First-principles data

According to ωB97M-V//ωB97X-D3(BJ), gaseous Si(OMe)2(Me-amd) (name: (N,N'-dimethylacetamidinato)dimethoxosilicon) (remark: not checked against measurements) has an adiabatic EA (anion rearranges during geometry optimization) of 0.90 eV.
At the optB88-vdW//rev-vdW-DF2 level, OH adsorbed on Mo(321) precovered with 1.2 PhEt per nm² (1.67 nm² cell, PhEt: ethylbenzene) (remark: the same calculation in rev-vdW-DF2 missed its lab check on clean surfaces; the clean surface's cell may differ in width) shows a shift in adsorption energy vs. the clean surface (positive if weaker) of 0.02 eV.
At the ωB97M-V/SMD//B3LYP-D4 level, Si-Ge bond breaking by F⁻(aq) in SiGe modeled as a SiH2(GeH3)-GeH3 cluster (explicit solvation by 2 further H2O, 1 mol dm⁻³ etchant, by an associative mechanism) (remark: this method missed its lab check; ωB97M-V's barriers for Ge and SiGe are far above those from measured etch rates) shows a gas-phase electronic contribution to the activation free energy at 25 °C of -82.0 kJ/mol, a continuum solvation term of the activation Gibbs energy ΔG‡ at 25 °C of 104.0 kJ/mol, a zero-point energy contribution to the Gibbs free energy of activation at 25 °C of -6.8 kJ/mol, a thermal enthalpy component of the free energy barrier at 25 °C of 0.9 kJ/mol and an entropy term (-TΔS) of the free energy barrier at 25 °C of 47.1 kJ/mol.
At the HSE06 hybrid DFT level, Sn on C's site in 3C-SiC in F-43m (charge +2, 2 unpaired electrons) (remark: rough, as its electronic state depends on the k-points) shows an on-site force constant of Sn along the softest direction of 16.5 eV/Å², an on-site force constant of Sn along the intermediate principal axis of 16.5 eV/Å² and a largest eigenvalue of the on-site force-constant matrix of Sn of 26.0 eV/Å².
According to ωB97X-D3(BJ), the reactant complex of the gas-phase protolysis Rh(cod)Cp + HBr → Rh(cod)Br + CpH (singlet; cod: 1,5-cyclooctadiene) has a distance between the H and C atoms that become bonded in the reaction of 2.63 Å and a H-C MBO (bond formed on reaction) of 0.00.
At the r2SCAN meta-GGA level, interstitial N in Ni2Al3 in P-3m1 (most stable site, N next to 4 Al, host Ni displaced off the lattice sites) shows a ħω_min of the three N normal modes (frozen host) of 34 meV, an intermediate ħω of the three localized N modes in a rigid host lattice of 65 meV and a highest vibrational mode energy ħω of N (host atoms fixed) of 81 meV.
At the r2SCAN with HSE06 band edges level, a Pd substitutional on Si in CN4Si2 in Aea2 shows a ZPL energy for hole capture by the -2 charge state of 3.27 eV, a lattice relaxation energy for hole capture by the -2 charge state of 0.62 eV, an average phonon energy for hole capture in charge state -2 of 93 meV, a classical nonradiative hole-trapping barrier (defect charge -2 before capture) of 2.80 eV and a PL FWHM (300 K, hole capture, initial charge -2) of 0.58 eV.
At the r2SCAN+rVV10 level, TDMAZ on clean Pt(111) (0.94 intact molecules per nm²) shows a shortest Zr_ads–Pt_surf bond distance of 2.82 Å, a shortest N_ads–Pt_surf bond distance of 2.09 Å, a maximum change in Zr–N bond length upon adsorption of 0.322 Å and a maximum change in C–N bond length upon adsorption of 0.025 Å.
At the harmonic transition-state theory on rev-vdW-DF2 level, the transfer of one hydrogen atom from AlH(CH3)2* to the surface, leaving Al(CH3)2*, on Al/Rh-terminated RhAl(110) at an initial coverage of 15.8 Al* per nm² (slab area 1.01 × 10⁻¹⁴ cm² per cell) (remark: this method missed its lab check on clean surfaces' barriers; the surface itself rearranges) shows a log10 of the forward rate constant in s⁻¹ at 200 °C of 10.2, a log10 of the forward rate constant in s⁻¹ at 300 °C of 10.8, a log10 of the forward rate constant in s⁻¹ at 400 °C of 11.2, a base-10 logarithm of the per-site reverse rate constant in s⁻¹ at 300 °C and unit coverages of 12.7 and a log10 of the reactive sticking probability at 300 °C of 0.0.
At the ωB97M-V/SMD//B3LYP-D4 with 12 explicit outer waters level, [Ti(C6H4O2)(OH)(H2O)4]+ (solvent: water) (pentagonal bipyramidal, singlet, ligand bound by 2 phenolic O; ligand, in any protonation state: catecholate) shows a net intrinsic atomic orbital charge of the outer-sphere water molecules of 0.35 e.
At the r2SCAN meta-GGA level, a Ga atom (bonded to 4 O; 3.53 Å from the defect) at interstitial H (charge -1; as H on metal; nearest metals Zn at 1.6 Å, Zn at 1.7 Å, Ga at 2.7 Å, Zn at 3.0 Å and Ga at 3.5 Å) in amorphous Ga-Zn oxide (Ga:Zn = 1:2) (remark: such values missed their lab check; a learned potential made the glass; usually not the lowest form at this charge; includes a lasting rearrangement of the glass) shows a ⁷¹Ga quadrupolar coupling constant C_Q of -11.3 MHz and an asymmetry parameter η of the electric field gradient tensor of 0.70.
At the r2SCAN meta-GGA level, polar orthorhombic (Pca21) HfO2 with Sc on 6.25% of the cation sites and compensating vacancies on 1.56% of the O sites (-1% biaxial strain relative to the polar phase's (111) plane, lowest-energy orientation for this phase, one Hf30Sc2O63 SQS cell) (remark: not checked against measurements) shows a ΔE vs. polar Pca21 film of -0.7 meV per formula unit.